crystal  case  method  remark  result  experiment
Na(110)/OsB₂(110)  -  r²SCAN+rVV10  -  work of separation 1.87 J m⁻²; work of adhesion (capped at twice the metal surface energy) 0.53 J m⁻²; contact angle 0 °; interfacial distance 2.05 angstrom  -
ZrRu2 on 6H-SiC(0001)  -  r²SCAN with HSE06 band edges  this method failed its lab check  φBn 0.80 eV; φBp 2.11 eV  -
YZn/CdSe(101̄0) interface  -  r2SCAN  -  energy per unit interface area -2.09 J m⁻²  -
RhBi/GaN(0001) interface  -  r2SCAN  -  energy per unit interface area 1.66 J m⁻²  -
Au(001)/NaF(001)  -  r²SCAN+rVV10  this method failed a lab check: a work of adhesion's change between two substrates  work of separation 0.40 J m⁻²; work of adhesion (capped at twice the metal surface energy) 0.40 J m⁻²; contact angle 136 °  -
hexagonal Hf₃Al₃C₅(0001)/tetragonal MnF₂(101) Schottky contact  -  r²SCAN+rVV10 with HSE06 band edges  this method failed a lab check: a barrier's change between two metals on one substrate  φBn 1.76 eV; φBp 3.06 eV  -
Si₀.₅Ge₀.₅/Si(001) heterojunction with In on an interfacial Ge or Si site  1.69×10¹⁴/cm²  HSE06  the alloy is an ordered stand-in  energy on the substitutional site in the interior of Si relative to the main interface site 0.32 eV; solute energy relative to the main interface site (substituted for Ge, second atomic layer on the Si₀.₅Ge₀.₅ side) 0.08 eV; solute energy relative to the main interface site (substituted for Si, second atomic layer on the Si₀.₅Ge₀.₅ side) 0.00 eV; substitutional impurity energy on the silicon site in the bulk region of Si₀.₅Ge₀.₅, referenced to the principal interface site -0.06 eV  -
YAu on InAlP2(001)  -  r2SCAN  -  energy per unit interface area -0.40 J m⁻²  -
film of cubic GaP(110) on monoclinic Lu₂WO₆(001)  -  r²SCAN+rVV10  -  work of separation 1.43 J m⁻²; shortest interatomic distance across the interface 1.87 angstrom; interfacial dipole 0.96 eV  -
Sb₃Si/a-Al₂O₃  -  r²SCAN with HSE06 band edges  a learned potential made the glass; doubtful  φBp 3.811 eV  -
Imma Ca3GeO(001) on P42/mnm MgF2(110)  -  r²SCAN+rVV10 with HSE06 band edges  -  valence band lineup (Ca₃GeO measured from MgF₂) 8.81 eV; conduction band lineup (Ca₃GeO measured from MgF₂) -0.21 eV  -
Os(101̄0)–ML WSe₂ interface  -  r²SCAN+rVV10  -  unrelaxed W_sep 1.257 J m⁻²; interlayer distance 2.403 angstrom; contact work function 5.173 eV; vacuum-level shift ΔE_vac upon sheet adsorption -0.866 eV  -
film of trigonal Ag₂BaS₂(0001) on rhombohedral BaTiF₆(112̄0)  -  r²SCAN+rVV10  -  work of separation 0.32 J m⁻²; shortest interatomic distance across the interface 2.54 angstrom; interfacial dipole -0.10 eV  -
full-Heusler Co₂FeAl(111)/rhombohedral CrCl₃(0001) Schottky contact  -  r²SCAN+rVV10 with HSE06 band edges  this method failed a lab check: a barrier's change between two metals on one substrate  φBn 1.11 eV; φBp 2.80 eV  -
Pt(100)–ML SnSe interface  -  r²SCAN+rVV10 with HSE06 band edges  the sheet didn't stay whole; this method failed a lab check: a barrier's change between two contacts, against spectra  φBn 0.85 eV; φBp 0.695 eV  -
GaSb/AlSb heterostructure, strained to AlAs₀.₂₅Sb₀.₇₅ (001)  -  HSE06+SOC  -  conduction band lineup (AlSb measured from GaSb) 0.242 eV; valence band lineup (GaSb measured from AlSb) 0.453 eV; calculated Eg(GaSb) 0.650 eV; calculated Eg(AlSb) 1.344 eV  the interface of GaSb with AlSb: conduction band offset 0.51 eV (in size, (100) face, AlSb on GaSb(100), photoemission), valence band offset 0.4 eV (GaSb's edge is the higher, superlattice)
N in place of Si at the interface of NiSi(001) on Si(001)  1.12×10¹⁴ per cm²  r2SCAN  another sort of site lies lower; a nearly equal site gives another shift; the contact is strongly strained; the reference site may not be converged; an idealized interface; this method failed its lab check  dopant segregation energy (interface minus Si bulk) -2.33 eV; energy to transfer the dopant from the NiSi interior to the interface -4.07 eV; partition energy in NiSi relative to Si 1.74 eV  -
Hf(0001)/NbB(111)  -  r²SCAN+rVV10  -  work of separation 4.63 J m⁻²; work of adhesion (capped at twice the metal surface energy) 4.33 J m⁻²; contact angle 0 °; interfacial distance 1.90 angstrom  -
bilayer FeI₂  -  r²SCAN+rVV10  this method failed a lab check: normal stiffness  out-of-plane interlayer stiffness 38.2 GPa/nm  -
film of hexagonal close-packed Lu(101̄0) on rhombohedral RbLaO₂(101̄4)  -  r²SCAN+rVV10  this method failed a lab check: work of separation  work of separation 0.96 J m⁻²  -
cubic InP(110)/tetragonal AlGaAs₂(100) [zincblende (110)] heterointerface  -  r²SCAN+rVV10 with HSE06 band edges  not checked against measurements  valence band lineup (InP measured from AlGaAs₂) -0.16 eV; conduction band lineup (InP measured from AlGaAs₂) -0.52 eV  -
amorphous Zr0.7Ti0.3O2 on 4H-SiC  -  r²SCAN with hybrid band edges  a learned potential made the glass; this method failed a lab check: barrier for electrons  electron injection barrier -0.041 eV  -
a-Mg₀.₈Ba₀.₂O deposited on ML WS₂  -  dielectric-dependent PBE0  a learned potential made the glass; this method failed its lab check  calculated Eg (insulator) 5.392 eV  -
film of NaCl-type LaBi(100) on orthorhombic Si₂CN₄(100)  -  r²SCAN+rVV10  this method failed a lab check: work of separation  work of separation 1.00 J m⁻²  -
iridium containing dissolved thallium at 500 kelvin  -  r2SCAN  -  segregation free energy at grain boundaries (ΔF_seg) -1.136 eV; minimum segregation energy -1.676 eV; volume increase per atom of solute in solid solution 6.525 Å3  -
C49-TiSi2 on 6H-SiC(0001)  -  r²SCAN with HSE06 band edges  this method failed its lab check  φBn 0.75 eV; φBp 2.15 eV  -
film of face-centered cubic Ag(111) on TiO₂(100) (P4₂/mnm)  -  r²SCAN+rVV10  this method failed a lab check: work of separation  work of separation 0.58 J m⁻²  -
TiSi₂/CdZnTe₂(110) interface  -  r2SCAN  -  energy per unit interface area 1.24 J m⁻²  -
CoZn13 on BeTe(110)  -  r2SCAN  -  energy per unit interface area 0.47 J m⁻²  -
Fm-3m DyH2(111) on Fd-3m Ge(111)  -  r²SCAN+rVV10  -  shortest interatomic distance across the interface 2.68 angstrom; interfacial dipole -1.67 eV  -
Ru(0001)/B-terminated TiB₂(0001)  -  r²SCAN+rVV10  -  work of separation 5.39 J m⁻²; work of adhesion (capped at twice the metal surface energy) 5.39 J m⁻²; contact angle 48 °; interfacial distance 1.92 angstrom  -
Im-3m Ta(110) on F-43m GaN(110)  -  r²SCAN+rVV10  -  shortest interatomic distance across the interface 2.29 angstrom; interfacial dipole 1.07 eV  -